Within r²SCAN, a rhombohedral ordered NaCl0.5Br0.5(11-20) slab in R-3m, rhombohedral (8.0 Å film) is found to have an electron affinity of 1.68 eV. Within r²SCAN, an ε-Ag3Sn(100) slab in Pmmn, orthorhombic (7.2 Å film) (remark: doubtful: it includes the strain energy of another functional's geometry) is found to have a surface energy of 0.67 J/m². Within GGA-PBE, Ag substituting for Cd in LiCdPO4 in C2 (under +1.6% of biaxial strain in the (110) plane, 1 in 5) is found to have a lattice constant a of 6.990 Å, a lattice constant b of 7.728 Å, a lattice constant c of 5.057 Å, a mean distance from the doped site to its 4 nearest neighbours of 2.262 Å and a change in volume per atom of -0.176 %. Within GGA-PBE, the (11-20) surface of CdZnSe2 in R3m (4.2 Å film) is found to have a surface energy of 0.20 J/m². Within MACE-MPA-0+D3(BJ) (machine-learned potential), rhombohedral LaYGeI2 in R3m, rhombohedral (remark: without LO-TO splitting) is found to have a top optical phonon of 197 cm⁻¹. Within HSE06@PBE, a rhombohedral ordered In0.5Al0.5P0.5As0.5(11-20) slab in R3m, rhombohedral (4.1 Å film) is found to have a calculated band gap of 2.64 eV. Within GGA-PBEsol, a Ge_P center in tetragonal ordered AlAs0.5P0.5 in P-4m2, tetragonal (1 in 8) is found to have a lattice constant a of 3.957 Å, a lattice constant c of 5.585 Å, a mean distance from the doped site to its 4 nearest neighbours of 2.447 Å and a change in volume per atom of 0.981 %. Within GGA-PBEsol, a (110)-oriented surface of schiavinatoite (BNbO4) (8.9 Å film) is found to have a calculated band gap of 2.55 eV.